Computed values

At the r2SCAN level, orthorhombic MgVSiO<sub>4</sub> (Pnma, No. 62) shows a magnetic moment of 0.00 μB per atom.

At the optB86b-vdW level, monoclinic Rb<sub>2</sub>PdS<sub>3</sub> (C2/c, No. 15) shows a magnetic moment of 0.00 μB per atom.